Simulation summary

At the GGA-PBEsol level, a neutral nickel antisite on the palladium site (next to 2 Co, 4 Fe, 4 Ni and 2 Pd) in Fe₃CoPd₂Ni₆ in Pm (supercell size: 24 atoms, reference: pure elements) shows a ΔEf of -0.1 eV.
At the HSE level, a neutral Ti-on-Ta antisite in Sr2TiTaO6 in Fm-3m (40-atom cell, from the pure elements) (remark: doubtful: it includes the strain energy of another functional's geometry) shows a ΔEf of -1.6 eV.
At the r2SCAN+rVV10+SOC level, neutral interstitial zinc in Cd₂Zn₃S₂Te₃ in R3m (supercell size: 30 atoms, reference: pure elements) (remark: doubtful: it includes the strain energy of another functional's geometry) shows a ΔEf of 0.9 eV.
According to r²SCAN, a neutral W vacancy in WIr7 in Fm-3m (32-atom cell, Ir-rich) (remark: doubtful) has a ΔEf of 0.8 eV.
At the PET-MAD-S 1.6 (machine-learned potential) level, a neutral vanadium-site vacancy in Zr₂V₃W in R-3m (supercell size: 24 atoms, reference: pure elements) shows a ΔEf of 2.8 eV.
According to r²SCAN, a neutral tellurium-site vacancy (site 5 of 5) in ordered ZnSe₀.₃₇₅Te₀.₆₂₅ in Cm (supercell size: 32 atoms, reference: pure elements) (remark: doubtful: it includes the strain energy of another functional's geometry) has a ΔEf of 3.4 eV.
At the r²SCAN level, a neutral rubidium-site vacancy in RbBrCl₂ in P6₃/mmc (supercell size: 32 atoms, reference: pure elements) shows a ΔEf of 5.3 eV.
According to HSE, a neutral silicon antisite on the iron site in Fe₂Si₃ in P-3m1 (Si-rich case, periodic cell with 30 atoms) (remark: doubtful: it includes the strain energy of another functional's geometry) has a ΔEf of -0.3 eV.
According to r²SCAN, a neutral strontium-site vacancy (site 2 of 3) in ordered Sr₄.₅Ca₀.₅Si₃ in C2/m (supercell size: 32 atoms, reference: pure elements) (remark: doubtful: it includes the strain energy of another functional's geometry) has a ΔEf of 2.1 eV.
According to PET-OMAD-S (machine-learned potential), a neutral Cu vacancy (site 4 of 5) in ScZrCu10 in Pmmm (24-atom cell, from the pure elements) has a ΔEf of 1.3 eV.
At the GGA-PBEsol level, a neutral Pd vacancy (site 5 of 5) in Pd12AgSn3 in P4/mmm (32-atom cell, from the pure elements) shows a ΔEf of 1.2 eV.
According to HSE, a neutral magnesium-site vacancy in MgPb₃S₃Se in P1 (supercell size: 32 atoms, reference: pure elements) (remark: doubtful: it includes the strain energy of another functional's geometry) has a ΔEf of 4.4 eV.
According to GGA-PBEsol, a neutral lead antisite on the magnesium site (site 3 of 3) in Mg₃Pb₄S₃Se₄ in R3m (supercell size: 42 atoms, reference: pure elements) (remark: doubtful: it relaxed to a cell whose proportions differ from the given one's by over 8%) has a ΔEf of 1.6 eV.
According to r2SCAN+rVV10, a neutral chromium antisite on the cobalt site in Mg₂CrCo₃S₈ in R-3m (supercell size: 28 atoms, reference: pure elements) (remark: not the ground state) has a ΔEf of -1.5 eV.
According to MACE-MPA-0 (machine-learned potential), a neutral manganese-site vacancy (next to 4 As and 4 Mn) in Mn₂FeAs in F-43m (supercell size: 32 atoms, reference: pure elements) has a ΔEf of -0.2 eV.
At the GGA-PBEsol level, a neutral aluminum-site vacancy (next to 11 Al and 1 Cu) in CuAl₇ in P1 (Cu-rich case, periodic cell with 32 atoms) shows a ΔEf of 0.6 eV.